First-principles data

r2SCAN+U run on VOF2 (P1) finished: band gap pressure coefficient = -42.0 meV/GPa, calculated derivative of the band gap with respect to ln V = 1.02 eV, calculated slope of the minimum direct gap vs. ln(V/V0) = 0.95 eV, d(log moment)/d(log volume) = 0.03, modulus of hydrostatic compression = 24.3 GPa
r2SCAN+rVV10 run on Ba₂YAlSe₅ (P1̄) finished: band gap pressure coefficient = -79.9 meV/GPa, calculated derivative of the band gap with respect to ln V = 3.02 eV, calculated slope of the minimum direct gap vs. ln(V/V0) = 2.55 eV, modulus of hydrostatic compression = 37.8 GPa